Calculated properties

compound; system; functional; remark; log10(rate on TiN(100) / rate on SiO₂) at 150 °C; log10(rate on TiN(100) / rate on SiO₂) at 250 °C; log10(rate on TiN(100) / rate on SiO₂) at 350 °C
bare TiN(100) vs. amorphous SiO₂ (4.1 OH nm⁻²); initial uptake of GaCl3 with no inhibitor, precursor partial pressure 10 Pa; transition-state theory on optB88-vdW//r²SCAN+rVV10 (no better than guessing on published processes); "r2SCAN+rVV10 missed its lab check on sticking probabilities; first steps on ideal surfaces, not a film's selectivity; one patch of a glass that a learned potential made; the slab has a lower form; this approach missed its lab check on selectivity; uptake on TiN(100) may be too high"; 0.2; 0.6; 1.2